We ran r2SCAN+rVV10 on GeMoO2 [R-3m] and found that its magnetic moment per atom is 0.0 μ_B/atom.
When KGe2N3 [Cmc21] is calculated with G0W0 from r2SCAN, the calculated G0W0 band gap is 3.67 eV.
We ran r2SCAN+rVV10 on Sc2RhGa(331) [Fm-3m] and found that its WF is 3.7 eV.
When G-type La2Si2O7 is calculated with r2SCAN+rVV10, the bulk modulus B is 90 GPa.